{"compound": "CHCHCHCCCHO* → CCHCHCCCHO* + H* on Rh(211)", "method": "harmonic transition-state theory on RPBE//rev-vdW-DF2", "200 °C forward rate constant, log10(k/s⁻¹)": 9.1, "300 °C forward rate constant, log10(k/s⁻¹)": 9.8, "400 °C forward rate constant, log10(k/s⁻¹)": 10.3, "log₁₀(k_−1/s⁻¹), reverse step, per site with θ = 1 for each reacting adsorbate, T = 300 °C": 5.6}
{"compound": "CCCH(O)O* → CCCHO* + O* on Mo(321)", "method": "harmonic transition-state theory on rev-vdW-DF2", "remark": "this method missed its lab check on barriers", "200 °C forward rate constant, log10(k/s⁻¹)": 12.5, "300 °C forward rate constant, log10(k/s⁻¹)": 12.7, "400 °C forward rate constant, log10(k/s⁻¹)": 12.8, "log₁₀(k_−1/s⁻¹), reverse step, per site with θ = 1 for each reacting adsorbate, T = 300 °C": -1.0}
{"compound": "the reaction CH3N(CH3)CHO* → CH3N(CH3)CO* + H* on Cu(111)", "method": "harmonic transition-state theory on RPBE//rev-vdW-DF2", "remark": "the reactant is unbound in this method, so this means little", "200 °C forward rate constant, log10(k/s⁻¹)": 1.2, "300 °C forward rate constant, log10(k/s⁻¹)": 3.2, "400 °C forward rate constant, log10(k/s⁻¹)": 4.6}
{"compound": "c-[CCHCHCHCHCH]* + O* → c-[CCCHCHCHCH]* + OH* on Ru(10-15)", "method": "harmonic transition-state theory on rev-vdW-DF2", "remark": "this method missed its lab check on barriers", "log10 of the forward rate constant in s⁻¹ at 200 °C, per site at unit coverages": -3.3, "log10 of the forward rate constant in s⁻¹ at 300 °C, per site at unit coverages": -0.5, "log10 of the forward rate constant in s⁻¹ at 400 °C, per site at unit coverages": 1.5, "log₁₀(k_−1/s⁻¹), reverse step, per site with θ = 1 for each reacting adsorbate, T = 300 °C": 3.2}